With PBEsol ΔSCF on r2SCAN+rVV10 geometries, we obtain for a surface Zr atom (bonded to 6 O, and to O of the adsorbate; 1.2 Å below the adsorbate-free surface's top heavy atom) beside intact adsorbed AlMe2(OiPr) on OH-terminated m-ZrO2(-111) (4.5 bridging OH nm⁻²) (areal coverage of 0.75 per square nanometer) (remark: its lab check passed, but had no case like this; a bond of the surface opens; less sure for a transition metal in a compound) a Zr 3d5/2 relative binding energy (substrate line set to zero) of 0.17 eV.